Calculated properties

Crystal	Symmetry	Functional	Remark	Result	experiment
ZrInSn(010) surface	Cmcm	r2SCAN meta-GGA	-	surface energy 0.97 J m⁻²	-
Sr4TmO(BO3)3(010) surface	Cm	r²SCAN+rVV10	from the mean of two faces 1.1 eV apart; a learned potential puts a cut that couldn't be used 0.37 J/m² lower; 4f levels left out	E_vac − E_CBM (semilocal DFT) 1.16 eV; ionization energy (IE) calculated with a semilocal XC functional 5.82 eV	-
Y2FeCrO6	P2_1/c	r2SCAN meta-GGA	-	net magnetization 0.00 Bohr magnetons per atom	-
ScAuIn	P-62m	r2SCAN meta-GGA	-	elastic shear modulus 55 GPa; Young's modulus 140 GPa	-
Sr2Ru3O8	C2/m	HSE06 hybrid DFT	-	calculated smallest direct gap 1.94 eV	-
Th2Al	I4/mcm	r2SCAN meta-GGA	-	elastic shear modulus 28 GPa; Young's modulus 75 GPa	-
Pb2TeO5	C2/c	HSE06 hybrid DFT	-	calculated smallest direct gap 3.76 eV; calculated energy gap including spin-orbit interaction 3.31 eV; calculated density 8.63 g/cm3; energy above the convex hull of competing phases -25 meV/atom	density = 8.806 g/cm³ (ottoite, calculated from X-ray cell)
C6O3N6	P2_1	r²SCAN+rVV10	-	bulk elastic modulus 11 GPa	-